Computed values

Within GGA-PBE, a neutral arsenic vacancy (V_As) in SrPd2As2 in #139 (calculated in a cell of 25 atoms) is found to have a density of states within about 0.4 eV of the Fermi energy of 0.456 states/eV per atom.

La2AgCuSb4 in #115 was studied in DFT-LDA (remark: doubtful), where its density of states within about 0.4 eV of the Fermi energy equals 0.314 states/eV per atom.

Within GGA-PBEsol, neutral antisite niobium on the aluminum sublattice (Nb_Al) in Nb3AlC2 in #194 (calculated in a cell of 48 atoms) is found to have a density of states within about 0.4 eV of the Fermi energy of 0.355 states/eV per atom.

A substitutional arsenic impurity at the tellurium site (As_Te) (site 4 of 4) in a sheet of ordered W0.5Mo0.5Te2 (As doping level: 12.5%) was studied in GGA-PBEsol, where its density of states within about 0.4 eV of the Fermi energy equals 0.348 states/eV per atom.

Within r2SCAN+rVV10, Nb2Si3C5 in #44 is found to have a density of states within about 0.4 eV of the Fermi energy of 0.472 states/eV per atom.

A substitutional arsenic impurity at the germanium site (As_Ge) (3-fold site) in Ge2SiC in #156 (1 in every 18 substituted) was studied in GFN1-xTB (tight binding), where its density of states within about 0.4 eV of the Fermi energy equals 0.191 states/eV per atom.

PtPdSi in #119 was studied in r²SCAN, where its density of states within about 0.4 eV of the Fermi energy equals 0.398 states/eV per atom.

Within GGA-PBE, a substitutional chlorine impurity at the sulfur site (Cl_S) in thiospinel CuTi2S4 in #227 (Cl doping level: 12.5%) (remark: doubtful) is found to have a density of states within about 0.4 eV of the Fermi energy of 0.621 states/eV per atom.

Within WC, a substitutional oxygen impurity at the carbon site (O_C) in Fe4C in #221 (O doping level: 25%) is found to have a density of states within about 0.4 eV of the Fermi energy of 0.987 states/eV per atom, an electron spin polarization in an energy window around EF of -35.46 %, a total spin magnetic moment of the cell of 32.36 μB and a largest atomic spin magnetic moment of 2.559 μB.

Within DFT-LDA, ZrNbC2 in P4/mmm is found to have a density of states within about 0.4 eV of the Fermi energy of 0.306 states/eV per atom.

Within r²SCAN, AlNi in P4/mmm is found to have a density of states within about 0.4 eV of the Fermi energy of 0.419 states/eV per atom, a ħω_p (directional average) of 7.348 eV, an unscreened plasma energy in the basal plane of 7.415 eV, an intraband plasma energy for polarisation parallel to the c axis of 7.210 eV, a (ρλ)_avg over directions of 7.232 10⁻¹⁶ Ω m² and a product of resistivity and electron mean free path in the ab plane of 7.202 10⁻¹⁶ Ω m².

HfMoS4 in P-6m2 was studied in GGA-PBE, where its density of states within about 0.4 eV of the Fermi energy equals 0.151 states/eV per atom.